Calculations on Ni(CH2CCH2) on the Ni-terminated (100) surface of δ-Ni2Si (axes b < a < c) bearing 8.6 SiCl species per nm² (lateral cell area: 1.05 nm²) with rev-vdW-DF2 (remark: the layer has a lower arrangement that the search missed) yield a d_max(Ni-C) within the adsorbate of 1.98 Å, a d_max(C-H) within the adsorbate of 1.10 Å and a longest C-C bond length in the adsorbate of 1.38 Å.